| Formula | Space group | Case | Method | Result |
|---|---|---|---|---|
| PdNiAgIn2 | P3m1 | at 8 gigapascals | r2SCAN | atomic volume 17.0 A^3/atom |
| MgCuAs | P4/nmm | - | rMS-RPBEl | N(E) within ~0.4 eV of EF 0.069 states/eV per atom |